Computed values

| crystal | space group | method | result |
|---|---|---|---|
| Li₂Sr₂SiGe | P4mm | MACE-MPA-0 (machine-learned potential) | volume 24.7 Å³ per atom |
| TiHf₂S₆ | P-3m1 | r2SCAN+D3(BJ) | lowest optical phonon at the zone centre (negative if imaginary) 20.57 cm⁻¹ |